formula  symmetry  method  remark  mixing enthalpy with respect to R3m CdZnTe₂ and R3m CdZnSe₂ [meV/atom]
ordered Cd₀.₅Zn₀.₅Te₀.₇₅Se₀.₂₅  R3m  MACE-MPA-0+D3(BJ) (machine-learned potential)  doubtful: the cell and its end members may not have kept one structure  35.73